DFT results

compound, system, functional, remark, transition level above valence band of amorphous Al2O3 (0/-2) [eV]
interstitial O atom in the vicinity of the a-Al2O3/a-SiO2 interface, "0.3 Å into the amorphous SiO2 from interface 2, bonded to 1 Al + 1 O + 1 Si at charge 0, bonded to 3 Al at charge -2", TASK, one site in one model; its depth differs with its charge; the same calculation in HSE06 missed its lab check, 0.98